{"compound": "Cu2CrSe4", "space_group": "Aem2, #39", "method": "r2SCAN+rVV10", "remark": "doubtful: it includes the strain energy of another functional's geometry", "formation energy [eV/atom]": -0.17}